DFT results

PBEsol gives TaWSi(010) surface (Ima2) (12.0 Å slab) a work function of 4.02 eV.